## (CH₃)₂NNH₂ on W(110)
optB88-vdW//rev-vdW-DF2 results
remark: the same calculation in rev-vdW-DF2 missed its lab check
adsorption energy (negative if bound): -1.88 eV
formation energy (against CH4(g), NH3(g) and H2(g)): 1.50 eV

## hafnium orthosilicate (HfSiO₄) in I4₁/amd, nearest-neighbor Hᵢ–Hᵢ pair, charge -1, spin 1/2, about C2 symmetry, nucleus: O with 1 Si at 1.70 Å and 2 Hf at 2.10 to 2.22 Å, 2.57 Å from the atom with the most spin, mean of 2 alike
HSE06 hybrid DFT results
remark: this charge is never the stable one
isotropic ¹⁷O hyperfine coupling a: -14.7 MHz
axial ¹⁷O hyperfine coupling b (A∥ = a + 2b): -3.03 MHz
quadrupole coupling eQVzz/h of ¹⁷O: -3.09 MHz
field-gradient asymmetry η: 0.83
net spin on the atom (in its Voronoi cell): 0.020 electrons
net s spin on the atom (in its PAW sphere): 0.002 electrons